1. Ba3Sc(CO3)F7 (Cmcm), holes: r2SCAN + spin-orbit coupling (remark: The holes are so heavy that they may hop rather than move in bands, which the calculation assumes) thermoelectric power (TEP) at 900 K with doping of 1e+18 per cubic centimetre 802 uV/K, thermoelectric power (TEP) at 900 K with doping of 1e+19 per cubic centimetre 604 uV/K, thermoelectric power (TEP) at 900 K with doping of 1e+20 per cubic centimetre 405 uV/K, thermoelectric power (TEP) at 900 K with doping of 1e+21 per cubic centimetre 202 uV/K
2. C4H5LiO2 (C2/c), electrons: HSE06 + spin-orbit coupling (remark: The electrons are so heavy that they may hop rather than move in bands, which the calculation assumes) thermoelectric power (TEP) at 900 K with doping of 1e+18 per cubic centimetre -794 uV/K, thermoelectric power (TEP) at 900 K with doping of 1e+19 per cubic centimetre -596 uV/K, thermoelectric power (TEP) at 900 K with doping of 1e+20 per cubic centimetre -396 uV/K, thermoelectric power (TEP) at 900 K with doping of 1e+21 per cubic centimetre -192 uV/K
3. cubic perovskite RbPbF3 (Pm-3m), electrons: r2SCAN + spin-orbit coupling thermoelectric power (TEP) at 900 K with doping of 1e+18 per cubic centimetre -534 uV/K, thermoelectric power (TEP) at 900 K with doping of 1e+19 per cubic centimetre -338 uV/K, thermoelectric power (TEP) at 900 K with doping of 1e+20 per cubic centimetre -160 uV/K
4. LaYO2(O2) (Cm), holes: r2SCAN + spin-orbit coupling thermoelectric power (TEP) at 900 K with doping of 1e+18 per cubic centimetre 872 uV/K, thermoelectric power (TEP) at 900 K with doping of 1e+19 per cubic centimetre 674 uV/K, thermoelectric power (TEP) at 900 K with doping of 1e+20 per cubic centimetre 475 uV/K, thermoelectric power (TEP) at 900 K with doping of 1e+21 per cubic centimetre 278 uV/K
5. Ru2Ge3 (Pbcn), holes: HSE06 hybrid DFT thermoelectric power (TEP) at 900 K with doping of 1e+18 per cubic centimetre 431 uV/K, thermoelectric power (TEP) at 900 K with doping of 1e+19 per cubic centimetre 278 uV/K, thermoelectric power (TEP) at 900 K with doping of 1e+20 per cubic centimetre 117 uV/K
6. Sr<sub>3</sub>LaP<sub>3</sub> (P2<sub>1</sub>3, #198), electron transport: r2SCAN + spin-orbit coupling thermoelectric power (TEP) at 900 K with doping of 1e+18 per cubic centimetre -757 uV/K, thermoelectric power (TEP) at 900 K with doping of 1e+19 per cubic centimetre -561 uV/K, thermoelectric power (TEP) at 900 K with doping of 1e+20 per cubic centimetre -364 uV/K, thermoelectric power (TEP) at 900 K with doping of 1e+21 per cubic centimetre -177 uV/K
7. TiP2O6F2 (P-3m1), holes: r2SCAN + spin-orbit coupling thermoelectric power (TEP) at 900 K with doping of 1e+18 per cubic centimetre 740 uV/K, thermoelectric power (TEP) at 900 K with doping of 1e+19 per cubic centimetre 542 uV/K, thermoelectric power (TEP) at 900 K with doping of 1e+20 per cubic centimetre 343 uV/K, thermoelectric power (TEP) at 900 K with doping of 1e+21 per cubic centimetre 149 uV/K
8. NaNb3O8 (Ibam), holes: HSE06 + spin-orbit coupling thermoelectric power (TEP) at 900 K with doping of 1e+18 per cubic centimetre 783 uV/K, thermoelectric power (TEP) at 900 K with doping of 1e+19 per cubic centimetre 584 uV/K, thermoelectric power (TEP) at 900 K with doping of 1e+20 per cubic centimetre 386 uV/K, thermoelectric power (TEP) at 900 K with doping of 1e+21 per cubic centimetre 188 uV/K
9. tetragonal BaMoO<sub>4</sub>, holes in the valence band: HSE06 + spin-orbit coupling thermoelectric power (TEP) at 900 K with doping of 1e+18 per cubic centimetre 869 uV/K, thermoelectric power (TEP) at 900 K with doping of 1e+19 per cubic centimetre 671 uV/K, thermoelectric power (TEP) at 900 K with doping of 1e+20 per cubic centimetre 472 uV/K, thermoelectric power (TEP) at 900 K with doping of 1e+21 per cubic centimetre 274 uV/K
10. Sr<sub>6</sub>N<sub>2</sub>Te<sub>3</sub> (I4/mmm, #139), electron transport: r2SCAN + spin-orbit coupling (remark: The undoped crystal's own electrons and holes change the coefficient by 10 μV/K or more up to 10¹⁸ per cm³ at 900 K, and the second set's often at heavier doping and lower temperature too. Those values hang on the gap, and on giving electrons and holes the same relaxation time. r2SCAN usually makes a gap too narrow. HSE06 gives these bands a gap of 1.59 eV) thermoelectric power (TEP) at 900 K with doping of 1e+18 per cubic centimetre -558 uV/K, thermoelectric power (TEP) at 900 K with doping of 1e+19 per cubic centimetre -443 uV/K, thermoelectric power (TEP) at 900 K with doping of 1e+20 per cubic centimetre -249 uV/K, thermoelectric power (TEP) at 900 K with doping of 1e+21 per cubic centimetre -75 uV/K
11. antiperovskite Ca3BiN (Pm-3m), electrons: r2SCAN + spin-orbit coupling (remark: The undoped crystal's own electrons and holes change the coefficient by 10 μV/K or more up to 10¹⁸ per cm³ at 600 K and up to 10¹⁹ at 900 K, and the second set's often at heavier doping and lower temperature too. Those values, of which some even have their sign reversed, hang on the gap, and on giving electrons and holes the same relaxation time. r2SCAN usually makes a gap too narrow. HSE06 gives these bands a gap of 0.63 eV) thermoelectric power (TEP) at 900 K with doping of 1e+18 per cubic centimetre 6 uV/K, thermoelectric power (TEP) at 900 K with doping of 1e+19 per cubic centimetre -277 uV/K, thermoelectric power (TEP) at 900 K with doping of 1e+20 per cubic centimetre -188 uV/K, thermoelectric power (TEP) at 900 K with doping of 1e+21 per cubic centimetre -68 uV/K
12. Ba<sub>3</sub>Ir(CN)<sub>3</sub> (P6<sub>3</sub>/m, #176), electron transport: r2SCAN + spin-orbit coupling (remark: The undoped crystal's own electrons and holes change the coefficient by 10 μV/K or more up to 10¹⁸ per cm³ at 600 K and up to 10¹⁹ at 900 K, and the second set's often at heavier doping and lower temperature too. Those values hang on the gap, and on giving electrons and holes the same relaxation time. r2SCAN usually makes a gap too narrow. HSE06 gives these bands a gap of 1.15 eV) thermoelectric power (TEP) at 900 K with doping of 1e+18 per cubic centimetre -256 uV/K, thermoelectric power (TEP) at 900 K with doping of 1e+19 per cubic centimetre -358 uV/K, thermoelectric power (TEP) at 900 K with doping of 1e+20 per cubic centimetre -207 uV/K, thermoelectric power (TEP) at 900 K with doping of 1e+21 per cubic centimetre -59 uV/K
13. NH<sub>4</sub>GaF<sub>4</sub> (I4/mcm, #140), electron transport: HSE06 + spin-orbit coupling thermoelectric power (TEP) at 900 K with doping of 1e+18 per cubic centimetre -552 uV/K, thermoelectric power (TEP) at 900 K with doping of 1e+19 per cubic centimetre -355 uV/K, thermoelectric power (TEP) at 900 K with doping of 1e+20 per cubic centimetre -170 uV/K
14. Li(NH<sub>3</sub>)I (Cmc2<sub>1</sub>, #36), electron transport: HSE06 + spin-orbit coupling thermoelectric power (TEP) at 900 K with doping of 1e+18 per cubic centimetre -515 uV/K, thermoelectric power (TEP) at 900 K with doping of 1e+19 per cubic centimetre -319 uV/K, thermoelectric power (TEP) at 900 K with doping of 1e+20 per cubic centimetre -141 uV/K
15. Na<sub>4</sub>SiO<sub>4</sub> (P-1, #2), holes in the valence band: r2SCAN + spin-orbit coupling (remark: The holes are so heavy that they may hop rather than move in bands, which the calculation assumes) thermoelectric power (TEP) at 900 K with doping of 1e+18 per cubic centimetre 925 uV/K, thermoelectric power (TEP) at 900 K with doping of 1e+19 per cubic centimetre 727 uV/K, thermoelectric power (TEP) at 900 K with doping of 1e+20 per cubic centimetre 528 uV/K, thermoelectric power (TEP) at 900 K with doping of 1e+21 per cubic centimetre 331 uV/K
16. wolframite-type GaTaO<sub>4</sub>, electron transport: r2SCAN + spin-orbit coupling thermoelectric power (TEP) at 900 K with doping of 1e+18 per cubic centimetre -754 uV/K, thermoelectric power (TEP) at 900 K with doping of 1e+19 per cubic centimetre -556 uV/K, thermoelectric power (TEP) at 900 K with doping of 1e+20 per cubic centimetre -360 uV/K, thermoelectric power (TEP) at 900 K with doping of 1e+21 per cubic centimetre -176 uV/K
17. Ca<sub>2</sub>HfTiO<sub>6</sub> (P2<sub>1</sub>/c, #14), electron transport: HSE06 + spin-orbit coupling thermoelectric power (TEP) at 900 K with doping of 1e+18 per cubic centimetre -784 uV/K, thermoelectric power (TEP) at 900 K with doping of 1e+19 per cubic centimetre -585 uV/K, thermoelectric power (TEP) at 900 K with doping of 1e+20 per cubic centimetre -389 uV/K, thermoelectric power (TEP) at 900 K with doping of 1e+21 per cubic centimetre -200 uV/K
18. IrSbAs (P2<sub>1</sub>/c, #14), electron transport: HSE06 + spin-orbit coupling thermoelectric power (TEP) at 900 K with doping of 1e+18 per cubic centimetre -724 uV/K, thermoelectric power (TEP) at 900 K with doping of 1e+19 per cubic centimetre -574 uV/K, thermoelectric power (TEP) at 900 K with doping of 1e+20 per cubic centimetre -378 uV/K, thermoelectric power (TEP) at 900 K with doping of 1e+21 per cubic centimetre -192 uV/K
19. Sr4SnO6 (R-3c), electrons: r2SCAN + spin-orbit coupling thermoelectric power (TEP) at 900 K with doping of 1e+18 per cubic centimetre -509 uV/K, thermoelectric power (TEP) at 900 K with doping of 1e+19 per cubic centimetre -313 uV/K, thermoelectric power (TEP) at 900 K with doping of 1e+20 per cubic centimetre -136 uV/K
20. β-TeI (C2/m, #12), holes in the valence band: r2SCAN + spin-orbit coupling (remark: The undoped crystal's own electrons and holes change the coefficient by 10 μV/K or more up to 10¹⁸ per cm³ at 600 K and up to 10¹⁹ at 900 K, and the second set's often at heavier doping and lower temperature too. Those values, of which some even have their sign reversed, hang on the gap, and on giving electrons and holes the same relaxation time. r2SCAN usually makes a gap too narrow. HSE06 gives these bands a gap of 1.11 eV) thermoelectric power (TEP) at 900 K with doping of 1e+18 per cubic centimetre -227 uV/K, thermoelectric power (TEP) at 900 K with doping of 1e+19 per cubic centimetre 343 uV/K, thermoelectric power (TEP) at 900 K with doping of 1e+20 per cubic centimetre 331 uV/K, thermoelectric power (TEP) at 900 K with doping of 1e+21 per cubic centimetre 147 uV/K
21. ErWC2 (Pnma), electrons: r2SCAN + spin-orbit coupling (remark: The undoped crystal's own electrons and holes change the coefficient by 10 μV/K or more up to 10²¹ per cm³ at 300 K, up to 10²¹ at 600 K and up to 10²¹ at 900 K, and the second set's often at heavier doping and lower temperature too. Those values hang on the overlap, and on giving electrons and holes the same relaxation time. r2SCAN can close a real gap) thermoelectric power (TEP) at 900 K with doping of 1e+18 per cubic centimetre -5 uV/K, thermoelectric power (TEP) at 900 K with doping of 1e+19 per cubic centimetre -5 uV/K, thermoelectric power (TEP) at 900 K with doping of 1e+20 per cubic centimetre -5 uV/K, thermoelectric power (TEP) at 900 K with doping of 1e+21 per cubic centimetre -4 uV/K
22. Rb<sub>2</sub>PaF<sub>7</sub> (C2/c, #15), holes in the valence band: r2SCAN + spin-orbit coupling (remark: The holes are so heavy that they may hop rather than move in bands, which the calculation assumes) thermoelectric power (TEP) at 900 K with doping of 1e+18 per cubic centimetre 827 uV/K, thermoelectric power (TEP) at 900 K with doping of 1e+19 per cubic centimetre 628 uV/K, thermoelectric power (TEP) at 900 K with doping of 1e+20 per cubic centimetre 430 uV/K, thermoelectric power (TEP) at 900 K with doping of 1e+21 per cubic centimetre 232 uV/K
23. Tm<sub>2</sub>CdGe<sub>2</sub> (P4/mbm, #127), holes in the valence band: r2SCAN + spin-orbit coupling (remark: The undoped crystal's own electrons and holes change the coefficient by 10 μV/K or more up to 10²¹ per cm³ at 300 K, up to 10²¹ at 600 K and up to 10²¹ at 900 K, and the second set's often at heavier doping and lower temperature too. Those values, of which some even have their sign reversed, hang on the overlap, and on giving electrons and holes the same relaxation time. r2SCAN can close a real gap. In the DFT code and without spin-orbit coupling, HSE06 gives these bands no gap) thermoelectric power (TEP) at 900 K with doping of 1e+18 per cubic centimetre 7 uV/K, thermoelectric power (TEP) at 900 K with doping of 1e+19 per cubic centimetre 7 uV/K, thermoelectric power (TEP) at 900 K with doping of 1e+20 per cubic centimetre 7 uV/K, thermoelectric power (TEP) at 900 K with doping of 1e+21 per cubic centimetre 8 uV/K
24. Zr<sub>2</sub>Ni<sub>2</sub>InSb (I-42d, #122), electron transport: HSE06 + spin-orbit coupling thermoelectric power (TEP) at 900 K with doping of 1e+18 per cubic centimetre -205 uV/K, thermoelectric power (TEP) at 900 K with doping of 1e+19 per cubic centimetre -304 uV/K, thermoelectric power (TEP) at 900 K with doping of 1e+20 per cubic centimetre -270 uV/K, thermoelectric power (TEP) at 900 K with doping of 1e+21 per cubic centimetre -104 uV/K
25. BaAgTeF (P4/nmm), electrons: r2SCAN + spin-orbit coupling thermoelectric power (TEP) at 900 K with doping of 1e+18 per cubic centimetre -541 uV/K, thermoelectric power (TEP) at 900 K with doping of 1e+19 per cubic centimetre -347 uV/K, thermoelectric power (TEP) at 900 K with doping of 1e+20 per cubic centimetre -189 uV/K, thermoelectric power (TEP) at 900 K with doping of 1e+21 per cubic centimetre -114 uV/K
26. Sr<sub>2</sub>CaPN (P4/mmm, #123), holes in the valence band: r2SCAN + spin-orbit coupling (remark: The undoped crystal's own electrons and holes change the coefficient by 10 μV/K or more up to 10¹⁹ per cm³ at 900 K, and the second set's often at heavier doping and lower temperature too. Those values hang on the gap, and on giving electrons and holes the same relaxation time. r2SCAN usually makes a gap too narrow. HSE06 gives these bands a gap of 1.06 eV) thermoelectric power (TEP) at 900 K with doping of 1e+18 per cubic centimetre 235 uV/K, thermoelectric power (TEP) at 900 K with doping of 1e+19 per cubic centimetre 419 uV/K, thermoelectric power (TEP) at 900 K with doping of 1e+20 per cubic centimetre 243 uV/K, thermoelectric power (TEP) at 900 K with doping of 1e+21 per cubic centimetre 112 uV/K
27. Cs2SiF6 (Fm-3m), electrons: r2SCAN + spin-orbit coupling thermoelectric power (TEP) at 900 K with doping of 1e+18 per cubic centimetre -554 uV/K, thermoelectric power (TEP) at 900 K with doping of 1e+19 per cubic centimetre -357 uV/K, thermoelectric power (TEP) at 900 K with doping of 1e+20 per cubic centimetre -172 uV/K
28. Zn<sub>2</sub>GaO<sub>2</sub>N (Cmc2<sub>1</sub>, #36), holes in the valence band: HSE06 + spin-orbit coupling thermoelectric power (TEP) at 900 K with doping of 1e+18 per cubic centimetre 804 uV/K, thermoelectric power (TEP) at 900 K with doping of 1e+19 per cubic centimetre 606 uV/K, thermoelectric power (TEP) at 900 K with doping of 1e+20 per cubic centimetre 409 uV/K, thermoelectric power (TEP) at 900 K with doping of 1e+21 per cubic centimetre 224 uV/K
29. Ag<sub>4</sub>(SO<sub>4</sub>)Te (P2<sub>1</sub>3, #198), holes in the valence band: HSE06 + spin-orbit coupling (remark: The holes are so heavy that they may hop rather than move in bands, which the calculation assumes) thermoelectric power (TEP) at 900 K with doping of 1e+18 per cubic centimetre 787 uV/K, thermoelectric power (TEP) at 900 K with doping of 1e+19 per cubic centimetre 589 uV/K, thermoelectric power (TEP) at 900 K with doping of 1e+20 per cubic centimetre 391 uV/K, thermoelectric power (TEP) at 900 K with doping of 1e+21 per cubic centimetre 193 uV/K
30. Ca<sub>2</sub>InVO<sub>6</sub> (P2<sub>1</sub>/c, #14), electron transport: r2SCAN + spin-orbit coupling thermoelectric power (TEP) at 900 K with doping of 1e+18 per cubic centimetre -870 uV/K, thermoelectric power (TEP) at 900 K with doping of 1e+19 per cubic centimetre -672 uV/K, thermoelectric power (TEP) at 900 K with doping of 1e+20 per cubic centimetre -474 uV/K, thermoelectric power (TEP) at 900 K with doping of 1e+21 per cubic centimetre -278 uV/K
31. NaLa<sub>2</sub>TaO<sub>6</sub> (P2<sub>1</sub>/c, #14), holes in the valence band: HSE06 + spin-orbit coupling thermoelectric power (TEP) at 900 K with doping of 1e+18 per cubic centimetre 839 uV/K, thermoelectric power (TEP) at 900 K with doping of 1e+19 per cubic centimetre 640 uV/K, thermoelectric power (TEP) at 900 K with doping of 1e+20 per cubic centimetre 442 uV/K, thermoelectric power (TEP) at 900 K with doping of 1e+21 per cubic centimetre 243 uV/K
32. ZnTa<sub>2</sub>O<sub>6</sub> (Imm2, #44), holes in the valence band: HSE06 + spin-orbit coupling thermoelectric power (TEP) at 900 K with doping of 1e+18 per cubic centimetre 776 uV/K, thermoelectric power (TEP) at 900 K with doping of 1e+19 per cubic centimetre 578 uV/K, thermoelectric power (TEP) at 900 K with doping of 1e+20 per cubic centimetre 381 uV/K, thermoelectric power (TEP) at 900 K with doping of 1e+21 per cubic centimetre 190 uV/K